Compound & Space group & Case & expt. & Functional & Remark & Result \\
\hline
Cd$_{4}$Zn$_{2}$SSe$_{5}$ & P3m1 & - & - & Stillinger-Weber (force field) & - & elastic constant C44 28.35 GPa; Poisson's ratio (Hill average) 0.271; longitudinal speed of sound in a polycrystal 4.364 km/s; transverse speed of sound in a polycrystal 2.445 km/s; elastic Debye temperature 275.4 K \\
MgYNO & P4/mmm & - & - & PET-OMAD-S (machine-learned potential) & - & lowest optical phonon at the zone centre (negative if imaginary) 22.09 cm⁻¹ \\
karrooite (MgTi$_{2}$O$_{5}$) & Cmcm & - & formation enthalpy = -2508.1 kJ/mol (298 K) & PBEsol & - & formation energy -3.08 eV/atom \\
SrCaNBr & P6$_{3}$mc & - & - & r²SCAN & - & mean electron effective mass 0.72 m_e \\
Pb$_{2}$ZnO$_{2}$Cl$_{2}$ & C2/m & - & - & rVV10 & - & lowest optical phonon at the zone centre (negative if imaginary) 59.83 cm⁻¹ \\
magnesium zirconium oxide Mg$_{2}$ZrO$_{4}$ & C2/m & - & - & TM & - & mean electron effective mass 0.67 m_e \\
yttrium zirconium nitride Y$_{2}$ZrN$_{3}$ & C2/m & - & - & HSE06 & - & volume 13.4 Å³/atom \\
Ni-Ag-Al compound NiAg$_{4}$Al$_{5}$ & P4/mmm & - & - & LDA & doubtful: it includes the strain energy of another functional's geometry & formation energy -0.18 eV/atom \\
yttrium nitride Y$_{5}$N & C2/m & - & - & HSE06 & - & density of states within about 0.4 eV of the Fermi level 0.898 states/eV per atom \\
Zr-Pt-In compound ZrPt$_{2}$In & Fm$\bar{3}$m & - & - & HSE06 & doubtful: it includes the strain energy of another functional's geometry & formation energy -1.00 eV/atom \\
yttrium tungsten fluoride YWF$_{6}$ & Fm$\bar{3}$m & - & - & r²SCAN & - & density 4.302 g/cm³; mean distance to the nearest neighbour 2.052 Å; lattice constant a 8.421 Å; mean distance from the Y site to its 6 nearest neighbours 2.176 Å \\
orthorhombic BaSi$_{2}$ & - & +1.6% biaxial strain parallel to (010) & - & PBEsol & - & lowest optical phonon at the zone centre (negative if imaginary) 53.75 cm⁻¹ \\
Sn2HfSiO8 & Cmm2 & - & - & PET-OMAD-S (machine-learned potential) & - & volume 11.1 Å³/atom \\
CsBeAs & P63/mmc & - & - & PBEsol & - & volume 25.5 Å³/atom \\
barium lutetium oxide Ba$_{3}$Lu$_{2}$O$_{7}$ & I4/mmm & - & - & MACE-MPA-0 (machine-learned potential) & - & volume 17.3 Å³/atom \\
HgZn$_{5}$S$_{4}$Te$_{2}$ & R3 & - & - & Stillinger-Weber (force field) & - & bulk modulus 86 GPa \\